DFT results

* AlCpCl2 adsorbed on Al-terminated θ-CuAl2(001): rev-vdW-DF2 shortest adsorbate-surface Al-Al bond length 2.53 Å, shortest adsorbate-to-substrate Cl–Al bond distance 2.34 Å, largest Al-C bond length inside the adsorbate 2.35 Å, length of the longest C-C bond within the adsorbed species 1.44 Å, largest Al-Cl bond length inside the adsorbate 2.52 Å
* AlO adsorbed on Al-terminated RuAl(100): rev-vdW-DF2 shortest adsorbate-surface Al-Al bond length 2.76 Å, shortest adsorbate-to-substrate O–Al bond distance 1.93 Å, intramolecular Al–O bond length of the adsorbed species 1.82 Å
* AlH(CH$_3$)$_2$Cl adsorbate on Al$_3$Ti(110), Al-terminated: rev-vdW-DF2 shortest adsorbate-surface Al-Al bond length 2.64 Å, shortest adsorbate-to-substrate Al–Ti bond distance 2.94 Å, shortest adsorbate-to-substrate C–Al bond distance 2.31 Å, shortest adsorbate-to-substrate Cl–Al bond distance 2.41 Å, shortest adsorbate-to-substrate H–Ti bond distance 1.84 Å, shortest adsorbate-to-substrate H–Al bond distance 1.87 Å
* Al(C$_2$H$_5$)$_3$ adsorbate on the Al$_3$Sc(111) slab with mixed Al–Sc termination and a pre-existing Al adlayer of 16.4 atoms/nm², 1.16 nm² cell: rev-vdW-DF2 (remark: the surface itself rearranges; an adsorbed state may be short-lived) shortest adsorbate-surface Al-Al bond length 2.64 Å, shortest adsorbate-to-substrate C–Al bond distance 2.09 Å, largest Al-C bond length inside the adsorbate 2.44 Å, length of the longest C-C bond within the adsorbed species 1.54 Å
* Al(C$_2$H$_5$)$_2$Cl adsorbate on γ-phase TiAl(110) with Al termination: rev-vdW-DF2 (remark: some starts fell apart, so it may be short-lived) shortest adsorbate-surface Al-Al bond length 2.65 Å, shortest adsorbate-to-substrate Al–Ti bond distance 2.79 Å, shortest adsorbate-to-substrate C–Al bond distance 2.14 Å, shortest adsorbate-to-substrate Cl–Al bond distance 2.37 Å, largest Al-C bond length inside the adsorbate 2.35 Å, adsorbate C–C bond length 1.53 Å
* AlH adsorbed on Al-terminated Al3Ta(110): rev-vdW-DF2 shortest adsorbate-surface Al-Al bond length 2.69 Å, shortest adsorbate-to-substrate H–Al bond distance 1.73 Å, intramolecular Al–H bond length of the adsorbed species 1.89 Å